Computed values

With GGA-PBEsol, we obtain for trirutile-type magnesium tantalate (-1.5% uniaxial strain along [110]) a directional harmonic mean hole mass ⟨1/mh*⟩⁻¹ of 1.900 m0, a strain-induced change in total energy of 2.930 meV per atom and a stress along the uniaxial loading direction (positive for tension) of -5.548 GPa. With r2SCAN meta-GGA, we obtain for In5Zn in Pmma (on the lattice of Mg5Zn) a mean nearest-neighbour (NN) spacing of 2.886 angstrom and an average distance from the In site to its first coordination shell of 3.136 angstrom. With WC, we obtain for cubic MnRhCoSi in F-43m a magnetic moment per atom of 1.25 μB/atom. With PET-OMat-S (machine-learned potential), we obtain for rhombohedral Sc₂MnTiO₆ in R3 a Hill-averaged shear modulus GH of 68.08 GPa, an E_Hill of 178.4 GPa, a C11 of 278.9 GPa, a C12 of 139.2 GPa, a C13 of 95.02 GPa and a C33 of 218.1 GPa. Calculations on tetragonal Fe₄Pt₃ in I4/mmm with GGA-PBEsol yield a magnetic moment per atom of 1.75 μB/atom. With r2SCAN meta-GGA, we obtain for trigonal PbHg₂STe₂ in P3m1 a volume per atom of 33.8 Å³/atom. With r2SCAN meta-GGA, we obtain for trigonal MgCdHg₂Se₄ in P3m1 (-3% biaxial strain in the (0001) plane, other dimensions held) a mean nearest-neighbour (NN) spacing of 2.589 angstrom, a shortest Mg nearest-neighbour distance of 2.528 angstrom and a distance from magnesium to the furthest atom in its first coordination sphere of 2.548 angstrom. With HSE06 hybrid DFT, we obtain for cubic IrAl₂ in Fm-3m (+1% uniaxial strain along [111]) an electronic DOS in a window of about ±0.2 eV centered on the Fermi energy of 0.356 states/eV per atom and an average electron speed at the Fermi level of 10.12 10⁵ m/s. Calculations on Hf2ZrNi4P4 in I-42m with GGA-PBEsol (remark: without LO-TO splitting) yield a top zone-centre optical mode of 409 1/cm. Calculations on trigonal Sc₃TiSn₂N₂ in P3m1 (+1.6% biaxial strain in the (0001) plane) with SevenNet-l3i5 (machine-learned potential) yield a volume per atom of 16.9 Å³/atom. Calculations on hexagonal Fe₂GaC in P-6m2 (-3% biaxial strain in the (10-10) plane) with r2SCAN meta-GGA yield a magnetic moment per atom of 0.00 μB/atom. Calculations on hexagonal Fe₄ZnGaN₂ in P-6m2 with PBEsol+DMFT yield a computed electronic band gap of 0.00 eV. Calculations on C10H10Br4 in P21/c (at 4 GPa) with r²SCAN+D3(BJ) yield a lowest zone-centre optic mode frequency (negative when imaginary) of 39.92 1/cm. With GGA-PBEsol, we obtain for orthorhombic Nb₆MoCo₅ in Immm a volume per atom of 14.4 Å³/atom. With r2SCAN meta-GGA, we obtain for Mg4Zn3O7 in R-3m (at 8 GPa) a cell parameter a of 2.953 angstrom, a lattice constant c of 50.58 angstrom, a ρ_calc of 5.288 g cm⁻³, a mean nearest-neighbour (NN) spacing of 2.077 angstrom, a shortest O nearest-neighbour distance of 2.063 angstrom and a distance from oxygen to the furthest atom in its first coordination sphere of 2.112 angstrom. Calculations on Mg4IrNiIn2 in P-6m2 (on the lattice of Mg4IrPtIn2) with MACE-MPA-0 (machine-learned potential) yield a C44 of 25.21 GPa, an isotropic Poisson ratio (VRH) of 0.317, an aggregate compressional wave velocity VP of 3.937 km/s, a polycrystalline transverse sound velocity of 2.037 km/s and an elastic Debye temperature θD of 250.1 K. Calculations on ZrNbPt12Sb2 in I4/mmm with PET-OMat-S (machine-learned potential) (remark: without LO-TO splitting) yield a top zone-centre optical mode of 182 1/cm. With HSE06+D3(BJ), we obtain for AgS2O5 in C2/c a computed electronic band gap of 0.00 eV. With DFT-LDA, we obtain for monoclinic Ga₃SbSe₂Te₄ in Pm a me* of 0.36 m0. Calculations on triclinic C₁₈H₁₆Cl₂N₄Pd in P-1 (at 0.5 GPa) with DFT-LDA (remark: doubtful) yield a me* of 8.94 m0. With HISS, we obtain for orthorhombic RhCo₃Ni in Imm2 a magnetic moment per atom of 0.00 μB/atom. With r²SCAN+D3(BJ), we obtain for monoclinic C₂₂H₈NiO₆S₁₂ in P2₁/c (at 3 GPa) (remark: doubtful: two programs disagree under rVV10) a me* of 1.87 m0. With r2SCAN meta-GGA, we obtain for VTaSiC3 in P3m1 a cell parameter a of 3.190 angstrom, a lattice constant c of 8.153 angstrom, a ρ_calc of 6.839 g cm⁻³, a mean nearest-neighbour (NN) spacing of 1.945 angstrom, a shortest Si nearest-neighbour distance of 1.916 angstrom and a distance from silicon to the furthest atom in its first coordination sphere of 1.928 angstrom. Calculations on tetragonal Sr₂LaMn₂O₇ in I4mm (spins ferromagnetic) with HSE06 hybrid DFT yield a magnetic moment per atom of 0.58 μB/atom.